Calculated properties

ZnV₂O₄ (R3m, #160) / PBEsol+DMFT / largest lasting moment of a d shell in the paramagnet 1.934 μB / largest instantaneous moment of a d shell 2.144 μB
Sc₄AsP₂Se (P4/mmm, #123) / LDA / density of states within about 0.4 eV of the Fermi level 0.239 states/eV per atom / energy of mixing from Sc4As3Se and Sc4P3Se in the Pm-3m structure 5.868 meV/atom
Hf₂Ge (I4/mcm, #140), substitutional Sc on the Hf site, substituted fraction x = 1/16 / SOGGA (remark: doubtful: it includes the strain energy of another functional's geometry) / substitution energy 0.30 eV
MgAuZn₂(100) surface (I4̄m2, #119), slab thickness = 8.1 Å / r2SCAN / mean distance to the nearest neighbour 2.707 Å / distance between the film's outermost nuclei 6.379 Å / shortest distance between two atoms 2.670 Å
BaIrPtS₂O₄ (C2, #5) / PBEsol (remark: doubtful: the cell and its end members may not have kept one structure) / energy of mixing from BaIrPtO6 and BaIrPtS6 in the P312 structure 41.73 meV/atom
IrAl₃(001) surface (Cmcm, #63), slab thickness = 16.9 Å / MS-B86bl / density of states within about 0.2 eV of the Fermi level 0.273 states/eV per atom
RbSnInCl₆ (P312, #149) / PBEsol / mean electron effective mass 1.13 electron masses
zircon-type ScVO₄ / PBEsol / elastic constant C33 309.3 GPa / elastic constant C44 25.50 GPa / Poisson's ratio (Hill average) 0.371 / longitudinal speed of sound in a polycrystal 7.636 km/s / transverse speed of sound in a polycrystal 3.463 km/s / elastic Debye temperature 513.3 K
Hf₃Mn₂Ag(110) surface (P4/mmm, #123), slab thickness = 6.6 Å / r2SCAN / net magnetic moment 0.56 μB per atom
Nb₃Ru₄Cu(100) surface (I4/mmm, #139), slab thickness = 8.8 Å / PBEsol / density of states within about 0.2 eV of the Fermi level 0.710 states/eV per atom
SrMgC₄ (C2/m, #12) / HSE06 / formation energy 0.18 eV per atom
Ti4CrC2N3 (R3m), S substituting for N (site 1 of 3), 1 in 12 / r2SCAN (remark: doubtful) / net spin moment of the cell 8.862 μB